[MN12-SX] Mg5ZnS4TeSe (space group Pm): calculated E_g (direct) = 2.339 eV